DFT results

an isolated pair of neutral Na and Sn atoms, lowest electronic state found, spin-unrestricted / scalar-relativistic r2SCAN / net number of unpaired electrons at 2 Å 3 / net number of unpaired electrons at 2.2 Å 3 / net number of unpaired electrons at 2.4 Å 3
single gas-phase pair of neutral Ti and Hf atoms, lowest electronic state found, spin-unrestricted / scalar-relativistic r2SCAN (remark: spin-contaminated, so the true ground state's may differ) / net number of unpaired electrons at 1.3 Å 0.00 / net number of unpaired electrons at 1.4 Å 0.00 / net number of unpaired electrons at 1.5 Å 0.00 / net number of unpaired electrons at 1.6 Å 0.00
an isolated pair of neutral Te atoms, lowest electronic state found, spin-unrestricted / scalar-relativistic r2SCAN / net number of unpaired electrons at 2.4 Å 2
single gas-phase pair of neutral Ne and Zn atoms, lowest electronic state found, spin-unrestricted / scalar-relativistic r2SCAN / net number of unpaired electrons at 1.6 Å 0.00 / net number of unpaired electrons at 1.8 Å 0.00 / net number of unpaired electrons at 2 Å 0.00 / net number of unpaired electrons at 2.2 Å 0.00 / net number of unpaired electrons at 2.4 Å 0.00 / net number of unpaired electrons at 2.6 Å 0.00